Calculated properties

[PBEsol] VSnO4 in Pmc21: formation energy per atom = -1.94 eV per atom
[r²SCAN] B4 La2 Ni4 Rh1 in Fmmm: formation energy per atom = -0.46 eV per atom
[r²SCAN] Cu3Ag in Pmm2: formation energy per atom = 0.12 eV per atom
[r²SCAN-L] Mn1 Pd8 in I4/mmm, spins ferromagnetic (remark: doubtful: it includes the strain energy of another functional's geometry): formation energy per atom = -0.12 eV per atom
[MACE-MPA-0 (machine-learned potential)] Al6 Cu1 Pt1 Rh1 in P4mm: formation energy per atom = -0.47 eV per atom
[PET-OMat-S (machine-learned potential)] Fe11 Mn1 Ni2 Pd2 Pt4 in I4mm: formation energy per atom = -0.07 eV per atom
[PBEsol] Fe2PtAl3 in P4/mmm: formation energy per atom = -0.60 eV per atom
[PBEsol] Al3 O2 S1 Sc9 in P3̄m1: formation energy per atom = -1.31 eV per atom